Computed values

Formula & Space group & Method & Result \\
\hline
orthorhombic GeTe & Imm2 & r2SCAN & theoretical Kane energy E$_P$ of the lowest direct interband transition 4.04 eV; theoretical offset of the absorption edge above E$_g$ 0.25 eV \\
rhombohedral ScMo$_2$B$_6$ & R$\bar{3}$m & anisotropic Eliashberg theory in PBEsol & critical temperature within the anisotropic Migdal–Eliashberg formalism 9.2 K \\